Computed values

Crystal	Symmetry	Case	Method	Remark	Enthalpy of formation [eV/atom]
hexagonal Cr3Pt	P6_3/mmc	-	GGA-PBEsol	-	-0.01
CdS6Sb2Sn	-	2D sheet	GGA-PBEsol	-	-0.13
tetragonal Br6Cs2HgPb	P4/mmm	-	r²SCAN	-	-1.43
rhombohedral Cu2MoO6Re	R-3	-	rSCAN	doubtful: it includes the strain energy of another functional's geometry	-1.38